Simulation summary

SnSO4, 2D sheet, biaxially strained in plane by -0.5% by HSE06@PBE → computed bandgap energy 5.49 eV